First-principles data

TaV2Si6 (tantalum vanadium silicide) (space group C222), neutral Ta monovacancy (v_Ta), supercell of 36 atoms
functional: HSE06
density of states within about 0.4 eV of the Fermi energy: 0.286 states/eV per atom